## CsInO2 [Pbca, orthorhombic]
HSE06 results
calculated Eg (direct): 3.45 eV

## CuAlGe2As4 [I-4, tetragonal]
r2SCAN results
calculated Eg (direct): 0.51 eV

## Ag2PtO3 [Cm, monoclinic]
r2SCANh results
calculated Eg (direct): 1.88 eV
ρ_calc: 9.40 g/cm3
energy above the convex hull of competing phases: 21 meV per atom

## BeZn2SiAsPSe2 [Pmm2, orthorhombic]
HSE06 results
calculated Eg (direct): 1.40 eV

## Y2AlTeSeBr3Cl2 [C2/c]
HSE06 results
calculated Eg (direct): 3.60 eV

## Lu2MoO6 [P2/c]
HSE06 results
calculated Eg (direct): 3.74 eV

## BaVO3 [C2221, orthorhombic]
r2SCAN+U results
calculated Eg (direct): 0.40 eV

## CrRh3O6 [Pc]
HSE06 results
calculated Eg (direct): 2.89 eV